Calculated properties

Task: estimate the r2SCAN on HSE06 geometries result for the H_i–V_N center in cubic BN (charge +1, spin 1/2, about C3v symmetry, nucleus: B with 4 N at 1.56 Å, 3.12 Å from the atom with the most spin, mean of 3 alike) (remark: in a test radical the isotropic part was over 25% off the all-electron value).
Answer: isotropic ¹¹B hyperfine coupling constant 6.42 MHz and dipolar hyperfine coupling T of ¹¹B (A∥ = a_iso + 2T) 0.71 MHz